Calculated properties

compound & symmetry & case & method & remark & result \\
\hline
NbWCN & P3m1 & - & rSCAN & - & density of states within about 0.2 eV of the Fermi level 0.245 states/eV per atom; mean Fermi velocity 3.904 10⁵ m/s \\
orthorhombic InGaNAs & No. 25 & - & PBEsol+D3 & - & density of states within about 0.2 eV of the Fermi level 0.242 states/eV per atom; mean Fermi velocity 5.374 10⁵ m/s \\
orthorhombic ordered Nb₀.₅Ta₀.₅Si & No. 25 & - & SCAN & - & density of states within about 0.2 eV of the Fermi level 0.357 states/eV per atom; mean Fermi velocity 7.272 10⁵ m/s \\
B2 PdIn & - & - & r2SCAN & - & density of states within about 0.2 eV of the Fermi level 0.315 states/eV per atom; mean Fermi velocity 11.05 10⁵ m/s \\
orthorhombic ordered Zr₀.₅Ti₀.₅Si & No. 26 & +1% uniaxial strain along [001], other dimensions held & PBEsol & - & density of states within about 0.2 eV of the Fermi level 0.299 states/eV per atom; energy relative to the unstrained cell 1.062 meV/atom; uniaxial stress, positive in tension 2.267 GPa \\
hexagonal Na₄SrCS & No. 187 & - & optB88-vdW & doubtful & density of states within about 0.2 eV of the Fermi level 0.181 states/eV per atom \\
orthorhombic CrMnO₄ & No. 65 & - & r2SCAN & - & density of states within about 0.2 eV of the Fermi level 0.204 states/eV per atom; spin polarisation near the Fermi level -98.27 %; largest spin moment on one atom 2.620 μB \\
orthorhombic MnCoPd₂ & No. 47 & - & WC & - & density of states within about 0.2 eV of the Fermi level 0.842 states/eV per atom; mean Fermi velocity 3.051 10⁵ m/s; spin polarisation near the Fermi level -61.86 %; largest spin moment on one atom 3.744 μB \\
trigonal IrCoNiAl₃ & No. 156 & - & LDA & - & density of states within about 0.2 eV of the Fermi level 0.637 states/eV per atom; largest spin moment on one atom 0.000 μB \\
trigonal ZrTaSe₄ & No. 164 & - & LDA & - & density of states within about 0.2 eV of the Fermi level 0.441 states/eV per atom \\
rhombohedral EuSrSeTe & No. 160 & - & SCAN & doubtful & density of states within about 0.2 eV of the Fermi level 0.272 states/eV per atom; spin polarisation near the Fermi level 94.09 % \\
tetragonal Nb₂WMo₂ & No. 139 & -4.5% uniaxial strain along [100], other dimensions held & PBEsol & - & density of states within about 0.2 eV of the Fermi level 0.512 states/eV per atom \\
Li2InSn & Fm-3m & - & AM05 & - & density of states within about 0.2 eV of the Fermi level 0.295 states/eV per atom \\
monoclinic TiCoNi₂Ge₄ & No. 6 & - & rSCAN & - & density of states within about 0.2 eV of the Fermi level 0.582 states/eV per atom \\
yuanjiangite (AuSn) & - & - & optB86b-vdW & - & density of states within about 0.2 eV of the Fermi level 0.327 states/eV per atom; mean Fermi velocity 11.40 10⁵ m/s \\
orthorhombic Co₄Pd & No. 63 & +3% uniaxial strain along [100] & PBE & - & density of states within about 0.2 eV of the Fermi level 0.915 states/eV per atom; spin polarisation near the Fermi level -66.44 %; largest spin moment on one atom 1.900 μB; energy relative to the unstrained cell 5.218 meV/atom; uniaxial stress, positive in tension 4.313 GPa \\
trigonal SnSi₂C₃ & No. 156 & - & LDA & - & density of states within about 0.2 eV of the Fermi level 0.298 states/eV per atom \\
Ge & - & sheet & PBE+D3(BJ) & - & density of states within about 0.2 eV of the Fermi level 0.166 states/eV per atom; mean in-plane Young's modulus of the sheet 51.58 N/m \\
trigonal HfPt₂SeTe₅ & No. 156 & - & PBE & - & density of states within about 0.2 eV of the Fermi level 0.266 states/eV per atom \\
rock-salt indium(III) nitride & - & - & PBEsol+SOC & - & density of states within about 0.2 eV of the Fermi level 0.081 states/eV per atom \\
NaPt3C & P6/mmm & - & WC & - & density of states within about 0.2 eV of the Fermi level 0.203 states/eV per atom \\
NiZnGa4 & C2/m & - & PBE & - & density of states within about 0.2 eV of the Fermi level 0.318 states/eV per atom \\
cubic NbMoCo₄ & No. 216 & - & AM05 & - & density of states within about 0.2 eV of the Fermi level 1.793 states/eV per atom \\
tetragonal LiAu₂P₂ & No. 139 & - & PBEsol & - & density of states within about 0.2 eV of the Fermi level 0.224 states/eV per atom \\